Calculated properties

formula  space group  case  functional  remark  result
B_C + H near the 4H-SiC/SiO<sub>2</sub> interface (polar faces)  -  1.3 Å into the 4H-SiC from interface 1, the Si face, (0001), of 4H-SiC against SiO2  r²SCAN  one site in one model; one charge is only metastable; includes a wider rearrangement of the stack; its depth differs with its charge; the same calculation in HSE06 missed its lab check  Fermi level above the 4H-SiC VBM at which charge states +2 and +1 have equal formation energy -1.82 eV
hexagonal TaN  P-62m, hexagonal  vacancy-mediated cobalt diffusion, on Ta's site, paired with a vacancy of Ta  r²SCAN  -  net Bader charge of the Co atom in the transition state 0.50 e; μ(Co) at the transition state 1.64 μ_B; saddle-point relaxation volume 2.5 Å^3; shortest Co–N separation in the transition-state geometry 1.94 Å
layered Ruddlesden-Popper perovskite Sr<sub>4</sub>Hf<sub>3</sub>O<sub>10</sub>  -  (001) film at -2% biaxial strain, space group P21/c, the ideal Ruddlesden-Popper cell's axes a ≤ b  PBEsol  the same calculation in r2SCAN+rVV10 missed its lab check; the Ruddlesden-Popper cell can't hold tilts that may lower it; r2SCAN+rVV10 missed a lab check of how strain shifts anatase's soft mode  frequency of the a-polarised soft phonon 102 cm-1; frequency of the soft mode polarized along b 102 cm-1; wavenumber of the soft transverse optical phonon polarised along c 232 cm-1; ratio of the soft-mode dielectric strength to the ionic permittivity along a 0.23; soft-mode fraction of the ionic dielectric constant along b 0.23; relative contribution of the soft mode to the lattice dielectric constant along c 0.11
reaction Ir(C2H4)2(acac)* → Ir(CH3C(O)CC(CH3)O)(C2H4)2* + H* on Ir(111) precovered with 15.5 Zn per nm²  -  1.61 nm² cell, acac: acetylacetonate  RPBE//rev-vdW-DF2  the barrier may be far too high, as the path may not begin at the reactant's lowest pose  energy of the activated complex relative to the reactant in the gas phase 3.09 eV